DFT results

Q: What does PBE linear response, Monte Carlo give for NaMnAs (P4/nmm) (transition: Néel)?
A: The T_N (linear response) is 355 K.

Task: estimate the r2SCAN linear response, Monte Carlo result for K₂WTcO₆ (#166) (transition: Néel).
Answer: T_N (linear response) 495 K

Q: What does r2SCAN linear response, Monte Carlo give for LiMnAlSb₂ (#115)?
A: The T_N (linear response) is 297 K.

Q: What does r2SCAN linear response, Monte Carlo give for LaMoO3 (R-3c)?
A: The T_N (linear response) is 600 K.